With r²SCAN, we obtain for V substituting for Ir at the unstable stacking fault for 1/6[11-2] slip on (111) in iridium (Ir) (space group Fm-3m) a Q_Bader(V), site nearest the fault plane of 1.39 e, a nearest-neighbour distance of V at the site closest to the fault plane of 2.644 Å, a Bader charge of V far from the fault of 1.39 e, a nearest-neighbor distance of V far from the fault of 2.683 Å and a V_rel (far from the fault) of -1.4 Å³.
Calculations on interstitially incorporated V in amorphous W2N (starting positions at the largest voids, after relaxation, mean over sites) with r²SCAN (remark: a learned potential made the glass) yield a Bader charge of V at its equilibrium site of 1.38 e, a V Bader volume at the local minimum of 8.9 Å³, a V magnetic moment at the energy minimum of 0.3 Bohr magnetons and a minimum interatomic distance to V at its resting site of 1.94 Å.
With r²SCAN+rVV10, we obtain for isolated V atom on a suspended pristine 1T-TiS2 monolayer (as adsorbed) a V Bader charge of 1.29 e, a shortest V-S distance of 2.25 Å and a shortest V-Ti distance of 3.15 Å.
Calculations on V on Ti's site at the top of the slip by 1/2[1-10] on (110) in TiN (space group Fm-3m) with r²SCAN yield a Q_Bader(V), site nearest the fault plane of 1.50 e, a nearest-neighbour distance of V at the site closest to the fault plane of 1.98 Å, a Bader charge of V far from the fault of 1.58 e, a nearest-neighbor distance of V far from the fault of 2.121 Å and a V_rel (far from the fault) of -0.8 Å³.